First-principles data

r2SCAN-D4//ωB97X-D3(BJ) gives the gas-phase dissociation PH2(NHMe) → PH2 + NHMe (remark: not checked against measurements) a ΔE_diss(0 K) of 2.75 eV.

B2GP-PLYP-D3(BJ)//ωB97X-D3(BJ) predicts that the reaction InClBr(g) → InBr(g) + Cl(g) (remark: not checked against measurements) has a ΔE_diss(0 K) of 1.81 eV.

r2SCAN-D4//ωB97X-D3(BJ) gives vapor-phase SiCl₃(OH) splitting into neutral SiCl₃ and OH fragments (remark: not checked against measurements) a ΔE_diss(0 K) of 5.27 eV.

ωB97M-V//ωB97X-D3(BJ) gives vapor-phase CoF(OH) splitting into neutral CoF and OH fragments (remark: not checked against measurements; a ground state's spin is unsure; spin-contaminated) a ΔE_diss(0 K) of 4.21 eV.

ωB97M-V//ωB97X-D3(BJ) gives the reaction AlFI₂(g) → AlI₂(g) + F(g) (remark: not checked against measurements) a ΔE_diss(0 K) of 6.46 eV.

ωB97M-V//ωB97X-D3(BJ) predicts that the reaction WSF₂(g) → WSF(g) + F(g) (remark: not checked against measurements) has a ΔE_diss(0 K) of 6.12 eV.

PBE0-D3(BJ)//ωB97X-D3(BJ) predicts that the dissociation of gaseous Ru(NH₂) into Ru and NH₂ (remark: not checked against measurements; an atom's spin-orbit lowering may be too small) has a ΔE_diss(0 K) of 2.62 eV.

PBE0-D3(BJ)//ωB97X-D3(BJ) gives the gas-phase dissociation GeMe2(SiH3) → GeMe2 + SiH3 (remark: not checked against measurements; a structure keeps a stray imaginary mode) a ΔE_diss(0 K) of 2.01 eV.

ωB97M-V//ωB97X-D3(BJ) gives the reaction SiHClBr₂(g) → SiClBr₂(g) + H(g) (remark: not checked against measurements) a ΔE_diss(0 K) of 3.81 eV.

CCSD(T)//ωB97X-D3(BJ) gives the reaction Re(O)H(g) → ReH(g) + O(g) (remark: not checked against measurements; some of this molecule's thresholds have a large triples correction; includes a large, rough spin-orbit shift; a ground state's spin is unsure) a ΔE_diss(0 K) of 6.34 eV.

CCSD(T)//ωB97X-D3(BJ) predicts that the gas-phase dissociation ZrClBr2 → ZrClBr + Br (remark: not checked against measurements) has a ΔE_diss(0 K) of 4.59 eV.

ωB97M-V//ωB97X-D3(BJ) predicts that the gas-phase dissociation AlHEt2 → AlEt2 + H (remark: not checked against measurements) has a ΔE_diss(0 K) of 3.67 eV.

ωB97M-V//ωB97X-D3(BJ) gives the gas-phase dissociation Nb(vinyl)F4 → Nb(vinyl)F3 + F (remark: not checked against measurements) a ΔE_diss(0 K) of 5.27 eV.

r2SCAN-D4//ωB97X-D3(BJ) predicts that the gas-phase dissociation nBu → CH3CH2CH2CH + H (parent molecule: butyl radical) (remark: not checked against measurements; a ground state's spin is unsure) has a ΔE_diss(0 K) of 4.46 eV.

CCSD(T)//ωB97X-D3(BJ) predicts that vapor-phase GaCl₂(OH₂) splitting into neutral GaCl₂ and H₂O fragments (remark: not checked against measurements) has a ΔE_diss(0 K) of 0.58 eV.

ωB97M-V//ωB97X-D3(BJ) predicts that vapor-phase Mo(CO)₃(PH₃) splitting into neutral Mo(CO)₂(PH₃) and CO fragments (remark: not checked against measurements) has a ΔE_diss(0 K) of 1.82 eV.